First-principles data

## RbNa2Ag3P2 (space group R-3m)
PET-OMAD-S (machine-learned potential) results
remark: without LO-TO splitting
highest zone-center phonon: 326 cm-1

## rhombohedral PdIn2SnO6 (space group R3, #146)
SevenNet-l3i5 (machine-learned potential) results
remark: without LO-TO splitting
highest zone-center phonon: 545 cm-1

## Ag2B2S2TeSe (space group C2)
MACE-MPA-0 (machine-learned potential) results
remark: doubtful: it relaxed to a cell whose proportions differ from the given one's by over 8%; without LO-TO splitting
highest zone-center phonon: 627 cm-1

## tetragonal Hg2SiS4 (space group I-42m, #121)
MACE-MPA-0 (machine-learned potential) results
remark: without LO-TO splitting
highest zone-center phonon: 494 cm-1

## tetragonal Sr2PtH4 (space group I4/mmm, #139)
SevenNet-l3i5+D3(BJ) (machine-learned potential) results
remark: without LO-TO splitting
highest zone-center phonon: 1981 cm-1

## monoclinic TiTa2W8 (space group C2/m, #12)
EAM (force field) results
remark: without LO-TO splitting
highest zone-center phonon: 282 cm-1

## tetragonal Ca2CuGa3Al4 (space group P-4m2, #115)
DFT-HSE06 results
remark: without LO-TO splitting
highest zone-center phonon: 341 cm-1

## orthorhombic V3Rh3Co2 (space group Immm, #71)
PET-OMat-S (machine-learned potential) results
remark: without LO-TO splitting
highest zone-center phonon: 233 cm-1

## cubic NaTiTa2O6 (space group Fm-3m, #225)
MACE-MPA-0 (machine-learned potential) results
remark: without LO-TO splitting
highest zone-center phonon: 861 cm-1

## hexagonal V3Ga (space group P63/mmc, #194)
MACE-MPA-0 (machine-learned potential) results
remark: without LO-TO splitting
highest zone-center phonon: 165 cm-1

## orthorhombic GaAlPAs (space group Pmm2, #25)
DFT-PBEsol results
remark: without LO-TO splitting
highest zone-center phonon: 422 cm-1

## tetragonal Ti3MoRu2 (space group P4/mmm, #123)
GAM results
remark: without LO-TO splitting
highest zone-center phonon: 348 cm-1

## cubic ZrCu4Mg (space group F-43m, #216)
PET-OMat-S (machine-learned potential) results
remark: without LO-TO splitting
highest zone-center phonon: 301 cm-1

## rhombohedral Ag8In3Bi (space group R3m, #160)
PET-MAD-S 1.6 (machine-learned potential) results
remark: without LO-TO splitting
highest zone-center phonon: 223 cm-1

## InCu2SnBi (space group C2/m)
MACE-MPA-0 (machine-learned potential) results
remark: without LO-TO splitting
highest zone-center phonon: 168 cm-1

## trigonal SnTe2 (space group P-3m1, #164)
r2SCAN+D3(BJ) results
remark: without LO-TO splitting
highest zone-center phonon: 156 cm-1

## hexagonal KPtH3 (space group P63/mmc, #194)
DFT-PBEsol results
remark: without LO-TO splitting
highest zone-center phonon: 1544 cm-1

## rock-salt YSe (space group Fm-3m), at 3 GPa
DFT (LDA) results
remark: without LO-TO splitting
highest zone-center phonon: 235 cm-1

## SrAu2 (space group P6/mmm)
vdW-DF results
remark: without LO-TO splitting
highest zone-center phonon: 113 cm-1

## tetragonal Rh4Pd5 (space group I4/mmm, #139)
PET-OMat-S (machine-learned potential) results
remark: without LO-TO splitting
highest zone-center phonon: 201 cm-1

## GeSeTe, atomically thin sheet
SOGGA results
remark: without LO-TO splitting
highest zone-center phonon: 254 cm-1

## monoclinic In2Zr2Se3S3 (space group Pm, #6)
DFT-PBEsol results
remark: without LO-TO splitting
highest zone-center phonon: 279 cm-1

## monoclinic Si6H22N2O6P2 (space group P21/c, #14)
rVV10 results
remark: without LO-TO splitting
highest zone-center phonon: 3592 cm-1

## tetragonal In3AlAs2Sb2 (space group P-4m2, #115)
MACE-MPA-0 (machine-learned potential) results
remark: without LO-TO splitting
highest zone-center phonon: 299 cm-1

## cubic USn (space group Pm-3m, #221)
MACE-MPA-0 (machine-learned potential) results
remark: without LO-TO splitting
highest zone-center phonon: 126 cm-1

## monoclinic Hg4SSeTe2 (space group C2/m, #12)
PET-OMat-S (machine-learned potential) results
remark: without LO-TO splitting
highest zone-center phonon: 137 cm-1

## monoclinic Pb8S5SeTe2 (space group P2/m, #10)
PET-MAD-S 1.6 (machine-learned potential) results
remark: without LO-TO splitting
highest zone-center phonon: 230 cm-1

## trigonal Ti4FeAl2O (space group P-3m1, #164)
SevenNet-l3i5 (machine-learned potential) results
remark: without LO-TO splitting
highest zone-center phonon: 320 cm-1

## orthorhombic Sr2RuPdZn (space group Imm2, #44)
MACE-MPA-0 (machine-learned potential) results
remark: without LO-TO splitting
highest zone-center phonon: 183 cm-1

## tetragonal CaPdPtGe2 (space group I-4m2, #119)
DFT-PBEsol results
remark: without LO-TO splitting
highest zone-center phonon: 238 cm-1

## rhombohedral VCoSi (space group R-3m, #166)
DFT-HSE06 results
remark: without LO-TO splitting
highest zone-center phonon: 395 cm-1

## hexagonal Nb4InGaC2 (space group P-6m2, #187)
PET-MAD-S 1.6 (machine-learned potential) results
remark: without LO-TO splitting
highest zone-center phonon: 589 cm-1